DFT results

According to r²SCAN, neutral Al on the Sb site (site 1 of 3) in Al₅As₃InSb₃ in No. 156 (relative to the pure elements, supercell of 36 atoms) has a formation energy E_f of 2.7 eV.